DFT results

With r²SCAN, we obtain for Ga2MgTe4 (I-4) a density of 4.89 g/cm³, an energy above competing phases of -7 meV/atom and a cohesive energy of 2.95 eV/atom.
Calculations on Al4CuInS8 (R3m) with r²SCAN+rVV10 yield a density of 3.51 g/cm³, an energy above competing phases of 28 meV/atom and a cohesive energy of 4.39 eV/atom.
With GGA-PBEsol, we obtain for As3LaNi3OSr (P4/nmm) a density of 6.97 g/cm³ and a states at Fermi level of 0.47 per eV per atom.
With r²SCAN, we obtain for Tb2(AsO4)(PO4) (Pc) a density of 6.41 g/cm³ and an energy above competing phases of 46 meV/atom.
Calculations on Li5MgSi2 (P-4m2) with r²SCAN yield a density of 1.56 g/cm³, a cohesive energy of 2.62 eV/atom and a states at Fermi level of 0.256 per eV per atom.
With r²SCAN, we obtain for LiOs2Si2 (I4/mmm) a density of 9.32 g/cm³, an energy above competing phases of 114 meV/atom, a cohesive energy of 5.67 eV/atom and a states at Fermi level of 0.59 per eV per atom.
Calculations on gamma-TiH (P42/mmc) with r²SCAN yield a density of 4.10 g/cm³, an energy above competing phases of -11 meV/atom and a states at Fermi level of 0.43 per eV per atom.
With r²SCAN, we obtain for CsKO8Rb2W2 (P-3m1) a density of 4.75 g/cm³ and a cohesive energy of 5.35 eV/atom.
Measurements on MnSe (Fm-3m) find a cohesive energy of 680 kJ/mol (heats of formation). Measurements on MnSe (cubic, Fm-3m) find a density of 5.45 g/cm³ (298 K). Calculations on zinc-blende MnSe (F-43m) with r²SCAN+rVV10 yield a density of 4.53 g/cm³, an energy above competing phases of 24 meV/atom and a cohesive energy of 3.99 eV/atom.
When YSF (hexagonal β, P63/mmc) is measured, the density is 3.93 g/cm³ (293 K, directly measured, not X-ray, direct density measurement). With r²SCAN, we obtain for yttrium sulfofluoride (YSF) (Pnma) a density of 4.61 g/cm³ and a cohesive energy of 5.99 eV/atom.
With GGA-PBE, we obtain for Au3Ba2K (P-3m1) a density of 7.77 g/cm³, an energy above competing phases of 41 meV/atom, a cohesive energy of 2.88 eV/atom and a states at Fermi level of 0.71 per eV per atom.
With r²SCAN, we obtain for C3NTi4 (Cmmm) a density of 5.04 g/cm³, an energy above competing phases of 0 meV/atom, a cohesive energy of 7.05 eV/atom and a states at Fermi level of 0.21 per eV per atom.